Calculated properties

1. monoclinic Hg2MnCl6 [C2/m]: r2SCAN + spin-orbit coupling orbital magnetic moment of manganese with spins along the b axis 0.004 μ_B, μ_orb of Mn (spins ∥ [0.21 0 1]) 0.005 μ_B
2. CoCr4Te8 [P-3m1]: r2SCAN + spin-orbit coupling Co orbital moment for magnetization along the c axis 0.019 μ_B, cobalt orbital moment m_orb for S ∥ a 0.018 μ_B
3. Ni6RuGa [Fmmm]: r2SCAN + spin-orbit coupling orbital magnetic moment of ruthenium with spins along the b axis 0.045 μ_B, Ru orbital moment for magnetization along the c axis 0.032 μ_B
4. monoclinic Tl2AgVCl6 [C2/m]: r2SCAN + spin-orbit coupling μ_orb of V (spins ∥ [−0.08 0 1]) -0.029 μ_B
5. Co2RhPt3 [Cmmm]: r2SCAN + spin-orbit coupling Rh orbital moment for magnetization along the c axis 0.081 μ_B, orbital magnetic moment of rhodium with spins along the b axis 0.047 μ_B
6. tetragonal V2NiIr9 [P4/mmm]: r2SCAN + spin-orbit coupling Ni orbital moment for magnetization along the c axis 0.020 μ_B, nickel orbital moment m_orb for S ∥ a 0.030 μ_B
7. monoclinic CrCoSi2 [P21]: r2SCAN + spin-orbit coupling chromium orbital moment m_orb for S ∥ a 0.009 μ_B, cobalt orbital moment m_orb for S ∥ a -0.005 μ_B, Cr orbital moment for magnetization along the c axis 0.005 μ_B, Co orbital moment for magnetization along the c axis -0.003 μ_B
8. Sr2CaIrO6 [I4/m]: r2SCAN + spin-orbit coupling Ir orbital moment for magnetization along the c axis -0.024 μ_B, iridium orbital moment m_orb for S ∥ a -0.023 μ_B
9. Fe2Rh6Pd [C2/m]: r2SCAN + spin-orbit coupling μ_orb of Fe (spins ∥ [0.16 0 1]) 0.061 μ_B, orbital magnetic moment of iron with spins along the b axis 0.058 μ_B
10. rhombohedral Na3MnGa3O8 [R-3m]: r2SCAN + spin-orbit coupling μ_orb of Mn (spins ∥ [−0.04 −0.09 1]) -0.013 μ_B, manganese orbital moment m_orb for S ∥ a -0.011 μ_B
11. monoclinic K2MnF5 [C2/c]: r2SCAN + spin-orbit coupling orbital magnetic moment of manganese with spins along the b axis -0.004 μ_B
12. tetragonal MnPd5Ag2 [I4/mmm]: r2SCAN + spin-orbit coupling Mn orbital moment for magnetization along the c axis 0.015 μ_B, manganese orbital moment m_orb for S ∥ a 0.015 μ_B
13. Rh2NiSi [Fm-3m]: r2SCAN + spin-orbit coupling Rh orbital moment for magnetization along [1 1 −1] 0.010 μ_B, Rh orbital moment for magnetization along [1 −1 0] 0.010 μ_B
14. 1T-CrTe2 [P-3m1]: r2SCAN + spin-orbit coupling Cr orbital moment for magnetization along the c axis 0.011 μ_B, Te orbital moment for magnetization along the c axis 0.011 μ_B, chromium orbital moment m_orb for S ∥ a 0.013 μ_B, tellurium orbital moment m_orb for S ∥ a 0.012 μ_B
15. tetragonal MnRh6Ga [P4/mmm]: r2SCAN + spin-orbit coupling Mn orbital moment for magnetization along the c axis 0.025 μ_B, manganese orbital moment m_orb for S ∥ a 0.028 μ_B
16. tetragonal Fe2Co4Zn2C [I4/mmm]: r2SCAN + spin-orbit coupling Fe orbital moment for magnetization along the c axis 0.054 μ_B, iron orbital moment m_orb for S ∥ a 0.050 μ_B
17. Sr3FeSbO7 [I4mm]: r2SCAN + spin-orbit coupling Fe orbital moment for magnetization along the c axis 0.018 μ_B, Fe orbital moment for magnetization along [110] 0.017 μ_B
18. Sc3Zr3MnBi2 [P-62m]: r2SCAN + spin-orbit coupling Sc orbital moment for magnetization along [120] -0.006 μ_B, Zr orbital moment for magnetization along [120] -0.008 μ_B, Mn orbital moment for magnetization along [120] -0.003 μ_B, scandium orbital moment m_orb for S ∥ a -0.006 μ_B, zirconium orbital moment m_orb for S ∥ a -0.004 μ_B, manganese orbital moment m_orb for S ∥ a -0.002 μ_B
19. tetragonal V3CrPt12 [P4/mmm]: r2SCAN + spin-orbit coupling Cr orbital moment for magnetization along [110] 0.079 μ_B
20. monoclinic CsZnCrTe3 [P21/m]: r2SCAN + spin-orbit coupling μ_orb of Cr (spins ∥ [1 0 0.61]) 0.023 μ_B, orbital magnetic moment of chromium with spins along the b axis 0.020 μ_B
21. orthorhombic CrMnB [Fddd]: r2SCAN + spin-orbit coupling Mn orbital moment for magnetization along the c axis 0.011 μ_B, orbital magnetic moment of manganese with spins along the b axis 0.011 μ_B
22. Sr2MnAs2 [Cmc21]: r2SCAN + spin-orbit coupling Mn orbital moment for magnetization along the c axis 0.016 μ_B, μ_orb of Mn (spins ∥ [−0.05 1 0]) 0.015 μ_B
23. orthorhombic V6Mn5Ir [Immm]: r2SCAN + spin-orbit coupling Ir orbital moment for magnetization along the c axis 0.093 μ_B, iridium orbital moment m_orb for S ∥ a 0.094 μ_B
24. tetragonal Ag2MnGeTe4 [I-42m]: r2SCAN + spin-orbit coupling μ_orb of Mn (spins ∥ [0 −0.09 1]) 0.033 μ_B, manganese orbital moment m_orb for S ∥ a 0.022 μ_B